crystal & symmetry & theory & density of states within about 0.2 eV of the Fermi energy [states/eV per atom] \\
\hline
SrAgSn & P-6m2 & DFT (LDA) & 0.269 \\
rhombohedral ordered ScSe$_{0.2}$S$_{0.8}$ & No. 166 & WC & 0.577 \\